Formula	Case	Theory	Result
TS of the ligand exchange In(CH3)3(g) + BBr3(g) → In(CH3)2Br(g) + BBr2CH3(g)	on the singlet surface	ωB97X-D3(BJ)	length of the In-C bond being cleaved 2.23 angstrom; breaking-bond In-C MBO 0.79; length of the B-Br bond being cleaved 1.97 angstrom; breaking-bond B-Br MBO 1.13; r_In–Br (forming bond) 2.83 angstrom; Mayer bond order (MBO) of the In–Br bond being formed 0.24
reactant adduct in the vapor-phase protolysis step In(CH3)3 + PH3 → In(CH3)2(PH2) + CH4	singlet state	ωB97X-D3(BJ)	length of the In–C bond that is cleaved in the reaction 2.17 angstrom; Mayer bond order of the reaction's scissile In–C bond 1.03; length of the H–P bond that is cleaved in the reaction 1.41 angstrom; Mayer bond order of the reaction's scissile H–P bond 0.97; In-P bond distance (bond that forms during the reaction) 2.79 angstrom; Mayer bond order (MBO) of the In–P bond created during the reaction 0.25